Calculated properties

the gas-phase dissociative ionization e⁻ + GaCl2(OSiH3) → GaCl(OSiH3)⁺ + Cl + 2 e⁻ by PBE0-D3(BJ)//ωB97X-D3(BJ) (remark: not checked against measurements) -> thermochemical threshold energy at 0 K 11.98 eV